First-principles data

Mg2MnWO6 in R3, neutral O vacancy / r2SCAN+U / change in net magnetic moment per vacancy: 0.00 μB
HgCd2Te2S in Cmc21, neutral Cd vacancy / r2SCAN+rVV10 / change in net magnetic moment per vacancy: 0.00 μB